Computed values

r2SCAN predicts that Zn(OH)$_{2}$·H$_{2}$O (space group P1, #1) has a Young modulus of 34 GPa.
r²SCAN+U gives Be$_{4}$Fe$_{3}$O$_{24}$Si$_{6}$Zn$_{5}$ (space group P1, #1) a Young modulus of 131 GPa.